DFT results

1. reaction Ir(C2H4)2(acac)* → Ir(C2H4)2* + acac* on Ir(111) precovered with 11.2 Al per nm², 1.61 nm² cell, acac: acetylacetonate: r²SCAN+rVV10//rev-vdW-DF2 (remark: the same calculation in rev-vdW-DF2 missed its lab check on clean surfaces' barriers; the surface itself rearranges; an adsorbed state may be short-lived; the search may have missed a lower arrangement of the layer; DFT didn't follow the whole path) activation energy (E_a) relative to the adsorbed reactant state 0.24 eV